formula, space group, system, functional, remark, result, measured
PtPdCu6, P4/mmm, -, WC, -, D(E) averaged from about 0.2 eV below to about 0.2 eV above E_F 0.424 states/eV per atom, -
trigonal BaLaZn₂Si₂, #164, -2% biaxial strain in the (0001) plane, SevenNet-l3i5 (machine-learned potential), without LO-TO splitting, ω_max(Γ) 278 cm-1, -
wurtzite AlN, -, +3.38% shear strain between [0001] and [11-20], B3LYP, -, calculated VBM–CBM gap 6.17 eV, "unstrained AlN (wurtzite, P63mc): band gap = 6.2 eV (298 K)"
tetragonal Fe₂RuCd₃, #123, -, HSE06 hybrid DFT, -, V/N 17.0 Å3/atom, -
hexagonal LaRhGe, #187, -, DFT-LDA, -, D(E) averaged from about 0.2 eV below to about 0.2 eV above E_F 0.974 states/eV per atom; ⟨v_F⟩ 3.376 10⁵ m/s, -
rhombohedral Ba₃MgO₄, #167, -, DFT-LDA, -, V/N 17.8 Å3/atom, -
tetragonal ZrS, #129, -, WC, -, D(E) averaged from about 0.4 eV below to about 0.4 eV above E_F 0.628 states/eV per atom, -
tetragonal ordered Hg₀.₅Mg₀.₅Se₀.₇₅Te₀.₂₅, #115, -, HSE06 hybrid DFT, -, V/N 29.2 Å3/atom, -
hexagonal Hf₂GaC, #194, -, r2SCAN meta-GGA, -, lattice parameter a 3.279 angstrom; c 13.92 angstrom; theoretical density 11.24 g/cm³; average distance from each atom to its closest neighbor 2.432 angstrom; shortest interatomic distance involving Ga 2.929 angstrom, -
monoclinic Sr₄PdPt₃As₄, #5, -, r2SCAN meta-GGA, -, V/N 23.2 Å3/atom, -
triclinic ordered RbSbS₀.₅TeSe₀.₅, #1, -, HSE06 hybrid DFT, -, V/N 41.2 Å3/atom, -
Lu2CCl2, R-3m, -, HSEsol+SOC, -, calculated VBM–CBM gap 1.62 eV, -
rhombohedral ordered In₀.₆Al₀.₄As, #160, -, HSE06 hybrid DFT, -, calculated E_g (direct) 1.013 eV, -
monoclinic Sr₂AgCuS₄, #12, -, r2SCAN meta-GGA, -, modulus of rigidity (Hill average) 18.26 GPa; aggregate Young's modulus Y (VRH) 48.94 GPa; Hill-averaged Poisson ratio 0.340; longitudinal acoustic velocity (polycrystalline average) 4.284 km/s; transverse elastic wave velocity in the polycrystal 2.110 km/s, -
trigonal ordered PtSe₁.₂Te₀.₈, #156, -, HSE06+D3(BJ), -, V/N 20.5 Å3/atom, -
Ba2CoSn, R3m, -, PET-OMat-S (machine-learned potential), -, V/N 40.1 Å3/atom, -